First-principles data

## Cd3STe2 (P3m1), bismuth substitutional on sulfur (Bi_S), 1/4 substitution
r²SCAN0 results
calculated largest energy gap near the Fermi level: 1.235 eV
calculated highest occupied to lowest unoccupied eigenvalue gap: 1.235 eV
total magnetization of the cell: 1 Bohr magnetons
largest atomic spin magnetic moment: 0.326 Bohr magnetons

## Al6Co2Rh3Ru (P4/mmm), neutral ruthenium vacancy (V_Ru), 48-atom supercell, elemental reference states
r²SCAN+rVV10 results
remark: doubtful: it includes the strain energy of another functional's geometry
defect formation energy: 1.6 eV

## Mg5Rh6Cu (Immm)
HSE results
calculated Eg: 0.0 eV

## yttrium tetraboride (YB4) (P4/mbm), sulfur substitutional on boron (S_B) (site 2 of 3), 6.25% S doping
HSE results
mean density of states in a window of roughly ±0.4 eV centred on EF: 0.137 states/eV per atom

## Ag3Co2Cu2 (Cm), neutral silver-on-cobalt antisite (Ag_Co) (next to 5 Ag, 2 Co and 5 Cu), periodic cell with 35 atoms
GGA-PBEsol results
average outward relaxation of the first-neighbor shell around the defect: 0.075 angstrom
largest displacement magnitude among host-lattice atoms: 0.176 angstrom

## NTa3Zn2 (P4_132), (001) surface, 6.9 Å thick
GGA-PBEsol results
surface formation energy: 3.0 J/m^2

## Cd3HgS4 (Amm2)
MS2 results
electron effective mass: 0.10 m0

## As2BaMnO8 (C2/m), neutral arsenic vacancy (V_As), 36-atom supercell, elemental reference states
r²SCAN+rVV10 results
remark: not the ground state; doubtful: it includes the strain energy of another functional's geometry
defect formation energy: 8.5 eV

## Heusler AlFe2Mn, molybdenum substitutional on manganese (Mo_Mn), 1/8 substitution
GGA-PBEsol results
remark: not the ground state
lattice parameter a: 5.625 angstrom
avg. dopant–NN distance (8 neighbors): 2.455 angstrom
change in cell volume per atom: 1.315 %

## CrHf2Si2 (P4/mbm), tungsten substitutional on chromium (W_Cr), 1/6 substitution
PET-OMat-S (machine-learned potential) results
ΔE_sub: -0.3 eV

## α-MoB2 (P6/mmm), Se substituting for B, 12.5% Se
MS1 results
mean density of states in a window of roughly ±0.4 eV centred on EF: 0.278 states/eV per atom

## W4Mo3 (R3m)
EAM (force field) results
remark: without LO-TO splitting
highest Γ-point phonon frequency: 246 cm⁻¹